formula, space group, method, mean separation ⟨d⟩ between sodium and its 4 closest neighbors [Å]
K2NaLiZn2Te4, "C222, #21", r2SCAN, 2.861
Na3LiZn2Ge2Se8, "P1, #1", PBEsol, 2.846
Na2SrBr4, "C2/m, #12", r2SCAN, 2.902
Na2HgGeSSe3, "Cm, #8", r2SCAN, 2.933